Task: estimate the r2SCAN+D3(BJ) result for ordered SbGaS0.5Se2.5 (space group Cm) (uniaxially strained by +0.75% along [001]).
Answer: strain energy per atom 0.254 meV per atom and uniaxial tensile stress (negative in compression) 0.495 GPa

Q: What does Stillinger-Weber (force field) give for CdHgZn6Te8 (space group Cm) (+1.5% uniaxial strain along [010])?
A: The strain energy per atom is 1.249 meV per atom and the uniaxial tensile stress (negative in compression) is 0.929 GPa.